Computed values

When BN5Sr2 [No. 166] is calculated with DFT-HSE06, the calculated VBM–CBM gap is 3.32 eV. We ran DFT-r2SCAN on InMg3Sb3 [No. 186] and found that its magnetic moment per atom is 0.00 μB/atom. When BHf6Sn2 [No. 189] (element: Sn) is calculated with PBEsol, harmonic, the softest optical mode frequency at q = 0 in GGA-PBEsol (negative if unstable) is 76 cm^-1, the GGA-PBEsol frequency of the top Gamma-point phonon excluding the LO shift is 534 cm^-1, the min ω_ph(q) over cell-doubling q (PBEsol, < 0 if imaginary) is 56 cm^-1, the largest imaginary phonon frequency from PBEsol (shown as negative, 0 if none) is 0 cm^-1, the ω_max (PBEsol phonons) is 554 cm^-1 and the average phonon frequency (PBEsol) is 161 cm^-1. We ran r2SCANh on HgSnP2Se6 [P-1] and found that its calculated VBM–CBM gap is 2.13 eV. When Nb3Re3Si2B [P-62m] is calculated with isotropic Eliashberg theory in PBEsol, the superconducting critical temperature T_c from the isotropic Eliashberg equations is 5.5 K. When glaserite-type K3O8TmV2 is calculated with DFT-r2SCAN, the low-frequency dielectric constant is 13.6. When YMgHg2 [Fm-3m] is calculated with DFT-r2SCAN, the E_form is -0.52 eV per atom. We ran DFT-PBE on Al2LuSi2 [No. 164] (compare: mixture) and found that its PBE-optimized volume is 19.46 A^3/atom and its PBE formation energy is -0.320 eV per atom. When Rb2OTe [P321] is calculated with DFT-r2SCAN, the V/N is 32.0 A^3/atom. We ran DFT-PBEsol on KHg2 [Imma] and found that its room-temperature resistivity is 44.2 uOhm cm. When BaSr [No. 187] is calculated with DFT-PBEsol, the volumetric mass density is 3.40 g/cm³ and the D(E_F) is 1.41 per eV per atom. When LuAlSnO5 [Pbam] is calculated with DFT-r2SCAN, the magnetic moment per atom is 0.00 μB/atom.